[r2SCAN+rVV10] clean TiN(100), surface Ti atom (bonded to 5 N, and to O of the adsorbate; 0.1 Å above the adsorbate-free surface's top heavy atom; one of 2 alike) beside the adsorbed product of the step MoO2Cl* → MoO2* + Cl* (earlier: MoO2Cl2 dissociates at its bond to Cl), θ = 0.86 nm⁻² (remark: the product may have lower forms): minimum Ti–N bond length = 2.01 Å, Ti-N bond length (max) = 2.26 Å, surface–adsorbate Ti–O bond length = 1.99 Å